DFT results

compound & symmetry & theory & result \\
\hline
K$_3$Os(SO$_2$)(CN)$_4$·H$_2$O & P-1 & r2SCAN+rVV10 shifted to the HSE06 gap & refractive index extrapolated to infinite wavelength 1.82; clamped-ion dielectric permittivity ε(∞) 3.30; index of refraction at 589 nm 1.87; Δn(λ → ∞) 0.097; birefringence (λ = 589 nm) 0.122; Abbe's number 21 \\
IrCuS$_2$ & R-3m & r2SCAN shifted to the HSE06 gap & refractive index extrapolated to infinite wavelength 3.04; clamped-ion dielectric permittivity ε(∞) 9.27; index of refraction at 589 nm 3.50; Δn(λ → ∞) 0.056; birefringence (λ = 589 nm) 0.086; photon energy at which the direct absorption coefficient reaches 1 μm⁻¹ 2.31 eV \\
CsMgCrCl6 & P312 & r2SCAN+U+rVV10 shifted to the HSE06 gap & refractive index extrapolated to infinite wavelength 1.69; clamped-ion dielectric permittivity ε(∞) 2.85; index of refraction at 589 nm 1.72; Δn(λ → ∞) 0.006; birefringence (λ = 589 nm) 0.009; Abbe's number 29 \\
PuInNa$_2$I$_6$ & R3 & r2SCAN+rVV10 shifted to the HSE06 gap & refractive index extrapolated to infinite wavelength 2.03; clamped-ion dielectric permittivity ε(∞) 4.11; index of refraction at 589 nm 2.27; Δn(λ → ∞) 0.012; birefringence (λ = 589 nm) 0.124; photon energy at which the direct absorption coefficient reaches 1 μm⁻¹ 2.12 eV \\
Ir$_2$EuBa$_7$O$_{12}$ & R32 & r2SCAN shifted to the HSE06 gap & refractive index extrapolated to infinite wavelength 2.47; clamped-ion dielectric permittivity ε(∞) 6.09; index of refraction at 589 nm 1.57; Δn(λ → ∞) 0.354; birefringence (λ = 589 nm) 1.480; photon energy at which the direct absorption coefficient reaches 1 μm⁻¹ 1.18 eV \\
HfAg$_2$CsF$_8$ & C2/m & r2SCAN shifted to the HSE06 gap & refractive index extrapolated to infinite wavelength 1.87; clamped-ion dielectric permittivity ε(∞) 3.49; index of refraction at 589 nm 1.43; Δn(λ → ∞) 0.817; birefringence (λ = 589 nm) 0.514; photon energy at which the direct absorption coefficient reaches 1 μm⁻¹ 1.04 eV \\
SnCrTlS$_4$ & Pm & r2SCAN+rVV10 shifted to the HSE06 gap & refractive index extrapolated to infinite wavelength 2.72; clamped-ion dielectric permittivity ε(∞) 7.40; index of refraction at 589 nm 3.09; Δn(λ → ∞) 0.096; birefringence (λ = 589 nm) 0.158; photon energy at which the direct absorption coefficient reaches 1 μm⁻¹ 2.27 eV \\
HfTeSe & C2/m & r2SCAN+rVV10 shifted to the HSE06 gap & refractive index extrapolated to infinite wavelength 3.58; clamped-ion dielectric permittivity ε(∞) 12.9; index of refraction at 589 nm 4.08; Δn(λ → ∞) 0.883; birefringence (λ = 589 nm) 1.724; photon energy at which the direct absorption coefficient reaches 1 μm⁻¹ 1.10 eV \\
YNaCs$_2$Sb$_2$ & Ibam & r2SCAN+rVV10 shifted to the HSE06 gap & refractive index extrapolated to infinite wavelength 2.51; clamped-ion dielectric permittivity ε(∞) 6.30; index of refraction at 589 nm 3.19; Δn(λ → ∞) 0.153; birefringence (λ = 589 nm) 0.694; photon energy at which the direct absorption coefficient reaches 1 μm⁻¹ 2.14 eV \\
Pr$_2$LaN$_3$ & Immm & r2SCAN shifted to the HSE06 gap & refractive index extrapolated to infinite wavelength 3.65; clamped-ion dielectric permittivity ε(∞) 13.3; index of refraction at 589 nm 2.64; Δn(λ → ∞) 0.021; birefringence (λ = 589 nm) 0.018; photon energy at which the direct absorption coefficient reaches 1 μm⁻¹ 0.68 eV \\
VSnLi$_2$Br$_6$ & R3 & r2SCAN+U+rVV10 shifted to the HSE06 gap & refractive index extrapolated to infinite wavelength 2.07; clamped-ion dielectric permittivity ε(∞) 4.28; index of refraction at 589 nm 2.15; Δn(λ → ∞) 0.004; birefringence (λ = 589 nm) 0.002; Abbe's number 17 \\
IrInCl$_6$ & C2 & r2SCAN+rVV10 shifted to the HSE06 gap & refractive index extrapolated to infinite wavelength 1.99; clamped-ion dielectric permittivity ε(∞) 3.95; index of refraction at 589 nm 2.04; Δn(λ → ∞) 0.089; birefringence (λ = 589 nm) 0.106; Abbe's number 24 \\
NpLi$_5$N$_4$ & Immm & r2SCAN shifted to the HSE06 gap & refractive index extrapolated to infinite wavelength 2.60; clamped-ion dielectric permittivity ε(∞) 6.78; index of refraction at 589 nm 3.12; Δn(λ → ∞) 0.549; birefringence (λ = 589 nm) 1.050; photon energy at which the direct absorption coefficient reaches 1 μm⁻¹ 2.15 eV \\
La2(CN2)3 & R-3c & r2SCAN shifted to the HSE06 gap & refractive index extrapolated to infinite wavelength 1.86; clamped-ion dielectric permittivity ε(∞) 3.46; index of refraction at 589 nm 1.91; Δn(λ → ∞) 0.492; birefringence (λ = 589 nm) 0.550; Abbe's number 22 \\
RhNpRuO6 & P-31c & r2SCAN shifted to the HSE06 gap & refractive index extrapolated to infinite wavelength 3.27; clamped-ion dielectric permittivity ε(∞) 10.7; index of refraction at 589 nm 4.21; Δn(λ → ∞) 0.186; birefringence (λ = 589 nm) 0.308; photon energy at which the direct absorption coefficient reaches 1 μm⁻¹ 1.69 eV \\
Fe$_2$RbS$_3$ & Cmcm & r2SCAN shifted to the HSE06 gap & refractive index extrapolated to infinite wavelength 2.39; clamped-ion dielectric permittivity ε(∞) 5.71; index of refraction at 589 nm 2.72; Δn(λ → ∞) 0.437; birefringence (λ = 589 nm) 0.631; photon energy at which the direct absorption coefficient reaches 1 μm⁻¹ 2.50 eV \\
HfHgCl$_6$ & R-3 & r2SCAN+rVV10 shifted to the HSE06 gap & refractive index extrapolated to infinite wavelength 2.04; clamped-ion dielectric permittivity ε(∞) 4.17; index of refraction at 589 nm 2.12; Δn(λ → ∞) 0.015; birefringence (λ = 589 nm) 0.024; Abbe's number 18 \\
Ti$_2$Mn$_2$BiSr$_3$O$_{12}$ & C2/m & r2SCAN+U shifted to the HSE06 gap & refractive index extrapolated to infinite wavelength 2.62; clamped-ion dielectric permittivity ε(∞) 6.89; Δn(λ → ∞) 0.492; birefringence (λ = 589 nm) 0.715; photon energy at which the direct absorption coefficient reaches 1 μm⁻¹ 1.94 eV; calculated absorption onset relative to the band gap 0.06 eV \\
K3Nb(O2)4 & I-42m & r2SCAN shifted to the HSE06 gap & refractive index extrapolated to infinite wavelength 1.70; clamped-ion dielectric permittivity ε(∞) 2.90; index of refraction at 589 nm 1.72; Δn(λ → ∞) 0.089; birefringence (λ = 589 nm) 0.091; Abbe's number 45 \\
BaAl(BO$_3$)F$_2$ (BABF) & P-62c & r2SCAN shifted to the HSE06 gap & refractive index extrapolated to infinite wavelength 1.62; clamped-ion dielectric permittivity ε(∞) 2.61; index of refraction at 589 nm 1.63; Δn(λ → ∞) 0.031; birefringence (λ = 589 nm) 0.032; Abbe's number 83 \\
HgAg$_2$SiS$_4$ & I-42m & r2SCAN shifted to the HSE06 gap & refractive index extrapolated to infinite wavelength 2.52; clamped-ion dielectric permittivity ε(∞) 6.36; index of refraction at 589 nm 2.78; Δn(λ → ∞) 0.050; birefringence (λ = 589 nm) 0.036; photon energy at which the direct absorption coefficient reaches 1 μm⁻¹ 1.74 eV \\
MnTa$_3$P$_6$O$_{24}$ & P1 & r2SCAN+U shifted to the HSE06 gap & refractive index extrapolated to infinite wavelength 1.71; clamped-ion dielectric permittivity ε(∞) 2.93; index of refraction at 589 nm 1.74; Δn(λ → ∞) 0.026; birefringence (λ = 589 nm) 0.030; Abbe's number 34 \\
RaLi$_2$Se$_2$ & I4/mmm & r2SCAN shifted to the HSE06 gap & refractive index extrapolated to infinite wavelength 2.23; clamped-ion dielectric permittivity ε(∞) 4.96; index of refraction at 589 nm 2.34; Δn(λ → ∞) 0.008; birefringence (λ = 589 nm) 0.017; Abbe's number 15 \\
FeBi$_3$O$_6$ & Cmc2$_1$ & r2SCAN+U shifted to the HSE06 gap & refractive index extrapolated to infinite wavelength 2.36; clamped-ion dielectric permittivity ε(∞) 5.55; index of refraction at 589 nm 2.47; Δn(λ → ∞) 0.075; birefringence (λ = 589 nm) 0.088; Abbe's number 16 \\